We ran HSE06 hybrid DFT on TiWGeSi3 [C2] and found that its theoretical energy gap is 0.00 eV.

We ran optB88-vdW on NbPt2Cu [Pmmm] (remark: doubtful: it includes the strain energy of another functional's geometry) and found that its formation energy from the elements is -0.50 eV/atom.

We ran r2SCAN meta-GGA on anhydrite (CaSO4) ([100] axis strained uniaxially by +0.8%) and found that its elastic strain energy is 0.311 meV atom⁻¹ and its tension-positive uniaxial stress is 0.970 GPa.

We ran HSE06 hybrid DFT on RhAgCs2H6 [P-3m1, #164] and found that its formation energy from the elements is -0.32 eV/atom.

We ran r2SCAN+D3(BJ) on YLaO2BrI [Imm2, #44] (remark: doubtful) and found that its me* is 0.97 m_e.

When NiHf2S4 [Cm, #8] is calculated with DFT (PBEsol), the theoretical energy gap is 0.00 eV.

We ran DFT (PBEsol) on Ba2TcH7 [Cm] (+4.5% shear strain between [001] and [010]) (remark: doubtful: the cell may not be fully relaxed) and found that its lowest optical phonon frequency at Γ (imaginary shown as negative) is 59.62 cm^-1.

When CaS2 [I4/mcm, #140] is calculated with r2SCAN meta-GGA, the formation energy from the elements is -1.60 eV/atom.